Calculated properties

[GGA-PBEsol] Cd3HgSe4 (Pmn21), (110) surface, 11.3 Å film: electron affinity χ = 4.56 eV
[r²SCAN] HfNi2Si2 (P4/nmm): lattice parameter along the a axis = 3.693 Å, c lattice constant = 9.742 Å
[HSE06] AgBS2 (R3c, No. 161): calculated largest spacing between adjacent energy levels near the Fermi level = 2.937 eV, calculated E_LUMO − E_HOMO = 2.937 eV
[r2SCAN+D3(BJ)-ATM] Sn2Sc6O(0001) (P-3m1, No. 164), 10.2 Å film: electronic DOS in a window of about ±0.2 eV centered on the Fermi energy = 1.202 states/eV per atom